DFT results

formula & system & method & remark & gallium-71 quadrupolar coupling C_Q [MHz] & quadrupolar asymmetry \\
\hline
In-Ga-O in the amorphous phase (In:Ga at. ratio 1:5) & Ga atom (bonded to 5 O; 3.94 Å from the defect) at interstitial H (charge -1; as H on metal; nearest metals Ga at 1.7 Å, Ga at 1.8 Å, Ga at 2.3 Å, Ga at 2.8 Å and In at 3.3 Å) & r2SCAN & such values missed their lab check; a learned potential made the glass; usually not the lowest form at this charge & 16.8 & 0.75 \\